Task: estimate the r2SCAN+rVV10 result for PtGa3(NO2)4(NO3)16 [C2] (remark: the magnetic order is undecided).
Answer: net magnetization 0.04 Bohr magnetons per atom

Task: estimate the r2SCAN+rVV10 result for Sm2Ti2O5S2 [I4/mmm] (remark: 4f moments left out).
Answer: net magnetization 0.00 Bohr magnetons per atom